Simulation summary

Q: What does HSE12s give for the (110) surface of CaYS2 (P4/mmm) (film thickness 11.0 Å)?
A: The calculated band gap is 0.0 eV.

Q: What does HSE06 give for the (110) surface of Ca2BiAs (P4/mmm) (7.5 Å film)?
A: The calculated band gap is 0.0 eV.